Q: What does GGA-PBEsol give for PbHg2S3 [Cc] (remark: doubtful: the cell's symmetry or starting geometry may have kept it from a lower structure; without LO-TO splitting)?
A: The highest Γ-point phonon frequency is 279 cm^-1.

Task: estimate the MACE-MPA-0 (machine-learned potential) result for BaSrMgSb2 [Cmc2_1] (remark: without LO-TO splitting).
Answer: highest Γ-point phonon frequency 217 cm^-1

Q: What does GGA-PBEsol give for Mg2Pd2Sn [Immm] (remark: without LO-TO splitting)?
A: The highest Γ-point phonon frequency is 296 cm^-1.

Q: What does HSE give for Zr2NiSb [Amm2] (remark: without LO-TO splitting)?
A: The highest Γ-point phonon frequency is 239 cm^-1.

Q: What does rVV10 give for Hf2PtS5Se [P3m1] (-1% uniaxial strain along [1-100]) (remark: without LO-TO splitting)?
A: The highest Γ-point phonon frequency is 321 cm^-1.

Q: What does GFN1-xTB (tight binding) give for ordered Ge0.6Si0.4 [R-3m] (+3% biaxial strain in the (0001) plane) (remark: without LO-TO splitting)?
A: The highest Γ-point phonon frequency is 367 cm^-1.

Q: What does r²SCAN give for HfAuAl [F-43m] (remark: without LO-TO splitting)?
A: The highest Γ-point phonon frequency is 259 cm^-1.

Task: estimate the DFT-LDA result for KRhSe2 [R-3m] (remark: without LO-TO splitting).
Answer: highest Γ-point phonon frequency 247 cm^-1

Q: What does PET-MAD-S 1.6 (machine-learned potential) give for AlSc2Zr [P4/mmm] (remark: without LO-TO splitting)?
A: The highest Γ-point phonon frequency is 280 cm^-1.

Task: estimate the r²SCAN result for RbMgTeI [P3m1] (remark: without LO-TO splitting).
Answer: highest Γ-point phonon frequency 270 cm^-1

Task: estimate the GGA-PBEsol result for Al5As3O3 [Pmm2] (remark: without LO-TO splitting).
Answer: highest Γ-point phonon frequency 1054 cm^-1

Task: estimate the GGA-PBEsol result for Co2Fe [C2/c] (+1.2% uniaxial strain along [010]) (remark: without LO-TO splitting).
Answer: highest Γ-point phonon frequency 309 cm^-1

Q: What does GGA-PBEsol give for Cs2AgAlCl6 [Fm-3m] (on the lattice of Cs2KAlCl6) (remark: without LO-TO splitting)?
A: The highest Γ-point phonon frequency is 271 cm^-1.

Q: What does GGA-PBEsol give for Pb2MgSSe2 [Imm2] (remark: without LO-TO splitting)?
A: The highest Γ-point phonon frequency is 218 cm^-1.

Task: estimate the r²SCAN result for Cd4Zn3Te7 [R3m] (remark: without LO-TO splitting).
Answer: highest Γ-point phonon frequency 191 cm^-1

Task: estimate the HSE result for Co2SiGe2 [P-3m1] (on the lattice of Co2GaGe2) (remark: without LO-TO splitting).
Answer: highest Γ-point phonon frequency 320 cm^-1